At the DFT (r2SCAN) level, MgIrZn₂O₆ (space group R3, no. 146) (under 5 GPa) shows a lattice constant a of 5.132 Å, a lattice constant c of 13.41 Å, a density of 7.220 g/cm³, a mean distance to the nearest neighbour of 1.944 Å, a shortest distance from Ir to its first shell of neighbours of 1.928 Å and a longest distance from Ir to its first shell of neighbours of 1.938 Å.
At the DFT (r2SCAN) level, Ag2CuAlSe4 (space group I-4) shows a lattice constant a of 5.829 Å, a lattice constant c of 11.18 Å, a density of 5.441 g/cm³ and a mean distance to the nearest neighbour of 2.438 Å.
At the DFT (PBEsol) level, BaNiCu2 (space group R3m) shows a lattice constant a of 4.171 Å, a lattice constant c of 15.85 Å, a density of 6.740 g/cm³ and a mean distance to the nearest neighbour of 2.541 Å.
At the r2SCAN+rVV10 level, SnGe₂Se₃ (space group P2₁/m, no. 11) shows a lattice constant a of 6.001 Å, a lattice constant b of 3.888 Å, a lattice constant c of 13.12 Å, a density of 5.474 g/cm³, a mean distance to the nearest neighbour of 2.573 Å and a β of the conventional cell of 96.97 °.